DFT results

| Crystal | Symmetry | Method | ΔE_f [eV per atom] |
|---|---|---|---|
| LaPSe4 | P21/m | r2SCAN+rVV10 | -1.1 |
| C14H8Mn2N2O10 | P21/c | r2SCAN+rVV10 | -0.7 |
| KAgCd2Cl6 | C2/c | r2SCAN+rVV10 | -1.4 |
| V2Rh5Ge | Pbam | r2SCAN | -0.5 |
| Nb2WGa2 | P4/mbm | r2SCAN | -0.3 |
| Ba8NiRh2 | C2/m | r2SCAN+rVV10 | -0.1 |
| ZnNiGeO4 | P4122 | r2SCAN+U | -1.7 |
| Ni3OF5 | Pmn21 | r2SCAN+U | -2.0 |